Simulation summary

When the removal of one surface atom as SiCl2(g) on initially bare Si(111), with adatoms and rest atoms (2×2), after adsorbing 3.9 HCl per nm² (1.53 nm² cell) is calculated with r²SCAN+rVV10 (remark: not checked against measurements; a rebuilt layer, which a real surface needn't reach; an upper bound), the removal energy at the easiest site found, with any ligands taken from the surface is 4.88 eV.
When the second intermediate species formed when an aqueous HF₂⁻ ion breaks the tin–oxygen bond of the SnO₂ model compound SnF₃-OSn(OH)₃ (3 further explicit waters, etchant at 1 mol/L, a path on which the metal first binds the new group; at this point: with the bond whole and a new group other than water on the metal) is calculated with ωB97M-V/SMD//B3LYP-D4, the Sn-O WBO (bond to leaving group) is 0.44, the intrinsic atomic orbital (IAO) charge on the Sn center is 2.13 e and the charge of the departing O atom in the intrinsic atomic orbital basis is -0.85 e.
We ran HSE06 on r²SCAN geometries on an O atom (bonded to 2 Ga and 1 Zn; to 1 In and 2 Ga without the defect; 2.58 Å from the defect) at an O vacancy (charge +2; the missing O was bonded to 2 Ga and 1 Zn; nearest metals Zn at 2.0 Å, Ga at 2.3 Å, Ga at 2.6 Å, In at 3.0 Å and Ga at 3.7 Å) in amorphous In-Ga-Zn-O (In:Ga:Zn = 1:4:1) (remark: such values missed their lab check; a learned potential made the glass; includes a lasting rearrangement of the glass) and found that its nuclear quadrupole coupling constant C_Q of ¹⁷O is 5.62 MHz.
We ran DFT (PBEsol) on the band of the rock of CH3 bonded to C (mixed with the twist of CH2 bonded to C and Ir; the lower in wavenumber of 2 such; 2 modes per cell) at the reacting site before the step Et* + H* → C2H6 (earlier: C2H6 dissociates at a bond to H) on clean Ir(111) surface (A_cell = 1.0 nm²) (remark: such values missed their lab check in r2SCAN+rVV10) and found that its intensity-weighted mean harmonic frequency is 898 1/cm.
We ran r2SCAN meta-GGA on an In atom (bonded to 5 O; 3.79 Å from the defect) at interstitial H (charge -1; as a hydroxyl; nearest metals Zn at 2.6 Å, In at 2.7 Å, Ga at 2.8 Å, Zn at 2.8 Å and In at 2.8 Å) in amorphous In-Ga-Zn-O (In:Ga:Zn = 5:1:6) (remark: such values missed their lab check, which had only other elements; a learned potential made the glass; it may ionize in a larger cell; metals trap two of the electrons, and in HSE06 such forms are almost never as stable as charge +1) and found that its ¹¹⁵In quadrupole coupling C_Q (eQV_zz/h) is -264 MHz and its η_Q is 0.82.
We ran HSE06 ΔSCF on r²SCAN+rVV10 geometries on an N atom (in a molecule with no bond to the surface; bonded to 2 C and Ta; N-C 1.44 to 1.45 Å, N-Ta 2.03 Å; one of 4 alike) of intact adsorbed Ta(NMe2)5 on hydroxylated α-Al2O3(0001), with 15.3 bridging OH per nm² (coverage 0.73 per nm²) (remark: its lab check passed, but had no case like this) and found that its N 1s binding energy (referenced to the vacuum level of the adsorbate-free surface, calibrated to one measured line) is 402.05 eV.
We ran PBEsol on rescaled r²SCAN geometries on the V_Si–P complex in cobalt monosilicide (CoSi) (P2₁3) (remark: not checked against measurements) and found that its log10 of the vacancy-to-host-atom ratio at which half of the phosphorus is trapped at 100 °C is -111.4, its log10 of the vacancy-to-host-atom ratio at which half of the phosphorus is trapped at 400 °C is -61.7 and its log10 of the vacancy-to-host-atom ratio at which half of the phosphorus is trapped at 800 °C is -38.7.
When the recoil ejection of N from the surface of bare TiN(100) + 8.4 O/nm² (single trajectory, N bonded to 3 Ti atoms of the slab and 2.26 Å lower than the highest atom, given 10.14 eV of kinetic energy along the outward normal, 0.71 nm² supercell, T = 0 K) is calculated with r²SCAN molecular dynamics, the ΔPE at 93.38 fs is 8.90 eV, the ΔPE at 118.64 fs is 8.21 eV, the ΔPE at 138.29 fs is 8.26 eV and the ΔPE at 157.94 fs is 8.29 eV.